- iron(II,III) oxide (I4_1/amd), double counting: following, kelvin: 600: PBEsol+DMFT at 600 K, paramagnetic PM-phase electronic gap within DMFT 3.8 eV, DMFT long-time local moment along one axis in the paramagnetic state, maximum over sites 4.8 Bohr magnetons, largest single-axis instantaneous local moment from dynamical mean-field theory 4.77 Bohr magnetons
- manganese aluminate spinel (Fd-3m), double counting: following, kelvin: 600: PBEsol+DMFT at 600 K, paramagnetic PM-phase electronic gap within DMFT 5.0 eV, DMFT long-time local moment along one axis in the paramagnetic state, maximum over sites 4.8 Bohr magnetons, largest single-axis instantaneous local moment from dynamical mean-field theory 4.85 Bohr magnetons
- CsMoP2S7 (C2), double counting: following, kelvin: 600: PBEsol+DMFT at 600 K, paramagnetic PM-phase electronic gap within DMFT 1.1 eV, DMFT long-time local moment along one axis in the paramagnetic state, maximum over sites 2.7 Bohr magnetons, largest single-axis instantaneous local moment from dynamical mean-field theory 2.95 Bohr magnetons
- Sr2RuO3Cl (P4/nmm), double counting: following, kelvin: 600: PBEsol+DMFT at 600 K, paramagnetic PM-phase electronic gap within DMFT 0.0 eV, DMFT mass renormalization 1.8, electronic specific heat coefficient γ per formula unit from dynamical mean-field theory 22.7 mJ/(mol K²), DMFT long-time local moment along one axis in the paramagnetic state, maximum over sites 0.5 Bohr magnetons, largest single-axis instantaneous local moment from dynamical mean-field theory 1.38 Bohr magnetons
- manganese pyroarsenate (C2/m), double counting: following, kelvin: 600: PBEsol+DMFT at 600 K, paramagnetic PM-phase electronic gap within DMFT 3.4 eV, DMFT long-time local moment along one axis in the paramagnetic state, maximum over sites 4.9 Bohr magnetons, largest single-axis instantaneous local moment from dynamical mean-field theory 4.88 Bohr magnetons
- CsMnVSe3 (Cmcm), double counting: following, kelvin: 600: PBEsol+DMFT at 600 K, paramagnetic PM-phase electronic gap within DMFT 0.0 eV, DMFT long-time local moment along one axis in the paramagnetic state, maximum over sites 4.4 Bohr magnetons, largest single-axis instantaneous local moment from dynamical mean-field theory 4.48 Bohr magnetons
- Cs2Ag2CrSe4 (Ibam), double counting: following, kelvin: 600: PBEsol+DMFT at 600 K, paramagnetic PM-phase electronic gap within DMFT 0.0 eV, DMFT long-time local moment along one axis in the paramagnetic state, maximum over sites 2.3 Bohr magnetons, largest single-axis instantaneous local moment from dynamical mean-field theory 2.72 Bohr magnetons
- Sr2MgMn2Sb2O2 (I4/mmm), double counting: following, kelvin: 600: PBEsol+DMFT at 600 K, paramagnetic PM-phase electronic gap within DMFT 1.0 eV, DMFT long-time local moment along one axis in the paramagnetic state, maximum over sites 4.6 Bohr magnetons, largest single-axis instantaneous local moment from dynamical mean-field theory 4.66 Bohr magnetons
- CaCrO3 (Pnma), double counting: following, kelvin: 600: PBEsol+DMFT at 600 K, paramagnetic PM-phase electronic gap within DMFT 0.0 eV, DMFT mass renormalization 3.4, electronic specific heat coefficient γ per formula unit from dynamical mean-field theory 35.9 mJ/(mol K²), DMFT long-time local moment along one axis in the paramagnetic state, maximum over sites 1.7 Bohr magnetons, largest single-axis instantaneous local moment from dynamical mean-field theory 2.28 Bohr magnetons
- MnB2O4 (Pc), double counting: following, kelvin: 600: PBEsol+DMFT at 600 K, paramagnetic PM-phase electronic gap within DMFT 6.0 eV, DMFT long-time local moment along one axis in the paramagnetic state, maximum over sites 4.9 Bohr magnetons, largest single-axis instantaneous local moment from dynamical mean-field theory 4.88 Bohr magnetons
- GaCrV2O6 (R3), double counting: following, kelvin: 600: PBEsol+DMFT at 600 K, paramagnetic PM-phase electronic gap within DMFT 1.0 eV, DMFT long-time local moment along one axis in the paramagnetic state, maximum over sites 2.9 Bohr magnetons, largest single-axis instantaneous local moment from dynamical mean-field theory 3.04 Bohr magnetons
- Ba2FeO4 (Cmce), double counting: following, kelvin: 600: PBEsol+DMFT at 600 K, paramagnetic PM-phase electronic gap within DMFT 0.7 eV, DMFT long-time local moment along one axis in the paramagnetic state, maximum over sites 3.8 Bohr magnetons, largest single-axis instantaneous local moment from dynamical mean-field theory 3.98 Bohr magnetons
- CsFeVSe4 (I-4), double counting: following, kelvin: 600: PBEsol+DMFT at 600 K, paramagnetic PM-phase electronic gap within DMFT 0.6 eV, DMFT long-time local moment along one axis in the paramagnetic state, maximum over sites 3.7 Bohr magnetons, largest single-axis instantaneous local moment from dynamical mean-field theory 3.81 Bohr magnetons
- BeCoO2 (I-42d), double counting: following, kelvin: 600: PBEsol+DMFT at 600 K, paramagnetic PM-phase electronic gap within DMFT 4.0 eV, DMFT long-time local moment along one axis in the paramagnetic state, maximum over sites 2.8 Bohr magnetons, largest single-axis instantaneous local moment from dynamical mean-field theory 2.87 Bohr magnetons
- iron(II) sulfide (R32), double counting: following, kelvin: 600: PBEsol+DMFT at 600 K, paramagnetic PM-phase electronic gap within DMFT 0.0 eV, DMFT long-time local moment along one axis in the paramagnetic state, maximum over sites 3.5 Bohr magnetons, largest single-axis instantaneous local moment from dynamical mean-field theory 3.61 Bohr magnetons; vs experiment: FeS (P-62c): band gap = 0.1 eV (p-type)
- CoAs2O7 (C2), double counting: following, kelvin: 600: PBEsol+DMFT at 600 K, paramagnetic PM-phase electronic gap within DMFT 0.4 eV, DMFT long-time local moment along one axis in the paramagnetic state, maximum over sites 1.0 Bohr magnetons, largest single-axis instantaneous local moment from dynamical mean-field theory 1.54 Bohr magnetons